HfZr2Ni3Al3 (Amm2), +0.75% biaxial strain in the (001) plane by MACE-MPA-0 (machine-learned potential) -> energy relative to the unstrained cell 1.160 meV/atom, mean in-plane stress, positive in tension 1.536 GPa
CoTiF6 (Fm-3m), -1.5% biaxial strain in the (001) plane by MACE-MPA-0 (machine-learned potential) (remark: not the ground state) -> energy relative to the unstrained cell 4.452 meV/atom, mean in-plane stress, positive in tension -3.280 GPa
AuLiS (Fddd, #70), biaxially strained by +2% in the (100) plane by PET-OMat-S+D3(BJ) (machine-learned potential) -> energy relative to the unstrained cell 3.660 meV/atom, mean in-plane stress, positive in tension 1.369 GPa
Ni2CoFe (Cm, #8), biaxially strained by +3% in the (001) plane by MACE-MPA-0 (machine-learned potential) -> energy relative to the unstrained cell 16.34 meV/atom, mean in-plane stress, positive in tension 7.271 GPa